Simulation summary

We ran DFT-r2SCAN on monoclinic ScY<sub>7</sub>O<sub>12</sub> (No. 15) and found that its isochoric specific heat at 298 K is 0.465 J/(g K).

We ran r²SCAN+U on monoclinic SrFe<sub>3</sub>P<sub>4</sub>O<sub>14</sub> (No. 14) and found that its isochoric specific heat at 298 K is 0.604 J/(g K).